Computed values

Q: What does GGA-PBE give for the ordered Ga0.4Al0.6Sb (11-20) surface [No. 160] (4.4 Å film)?
A: The ionization energy is 5.00 eV.

Q: What does rev-vdW-DF2 give for a nanosheet of PbC2O4 [No. 2] (1 layer)?
A: The mean electron mass is 2.19 m_e.

Q: What does MACE-MPA-0 (machine-learned potential) give for Ti2N2S [Cmc21]?
A: The energy of formation is -1.28 eV/atom.

Q: What does GGA-PBEsol give for the (001) surface of ramsdellite MnO2 [Pnma] (4.6 Å film) (remark: not the ground state)?
A: The ionization energy is 6.42 eV.